Simulation summary

lead orthovanadate (space group C2/c) was studied in HSE06, where its calculated smallest direct gap equals 3.99 eV and its calculated band gap with SOC equals 3.83 eV.
TcZr₃H₈ (space group Pm-3m) was studied in r2SCAN, where its cell volume per atom equals 8 Å3/atom.
Within r2SCAN, SnZrO₃ (space group R-3) is found to have an electron effective mass in the lightest direction of 1.24 m0, a maximum directional electron effective mass of 1.61 m0, a DOS effective mass of electrons mde of 7.07 m0, a vertical energy gap from the conduction band edge to the next band up of 0.28 eV, a minimum CB to CB+1 separation ΔE_min around the CBM of 0.06 eV and an effective hole mass mh* along the direction of smallest mass of 0.54 m0.
Within r2SCAN, SnGa₃Mg₅ (space group Amm2) is found to have a mass per unit volume of 3.96 g/cm^3, a formation energy ΔEcp relative to the most competing phases of 97 meV per atom, a cohesive energy of 2.36 eV per atom and a total DOS at the Fermi energy of 0.27 per eV per atom.
Within r2SCAN, Cu₂NaS₂ (space group Pnnm) is found to have a lowest plasma energy ħω_p over all polarisations of 1.15 eV, a flat-surface solar absorptance of 63 % and a middle principal plasma frequency normalised by the highest of 0.77.
lithium aluminum disulfide (space group R-3m) was studied in r2SCAN, where its formation energy equals -1.4 eV per atom.
Within a learned potential, Reuss's bound at 300 K, on a structure that the potential relaxed and DFT didn't, Ni₂PrAs₂ (space group I4/mmm) is found to have a MLFF Reuss bound on the bulk modulus at room temperature of 121.4 GPa.
Within r²SCAN+rVV10, WO₇Se₂ (space group P1) is found to have a mass per unit volume of 5.39 g/cm^3, a formation energy ΔEcp relative to the most competing phases of 63 meV per atom and a cohesive energy of 4.70 eV per atom.